[r²SCAN with HSE06 band edges] BeGeP2 in I-42d, #122, vacancy on the P sublattice: unpaired electron count at charge +1 = 0.00, unpaired electron count at charge 0 = 1, unpaired electron count at charge -1 = 0.00